{"formula": "wurtzite AlN", "sg": "P63mc", "case": "neutral N vacancy, 48-atom cell, N-rich", "xc": "r²SCAN+D4", "remark": "doubtful: it includes the strain energy of another functional's geometry", "formation energy [eV]": 6.80}
{"formula": "α-CdSO4", "sg": "Pmn21", "case": "(100) surface, 9.8 Å film", "xc": "r²SCANh+D4", "ionization potential [eV]": 8.61}
{"formula": "T′-La2CuO4", "case": "(100) surface, thickness t = 4.0 Å", "xc": "r2SCAN", "mean density of states in a window of roughly ±0.2 eV centred on E_F [states/eV per atom]": 0.204}
{"formula": "InGaAlAs3", "sg": "Cm", "case": "Sn substituting for Ga (site 2 of 2), 1 in 6", "xc": "LDA", "ΔE_sub [eV]": 1.22}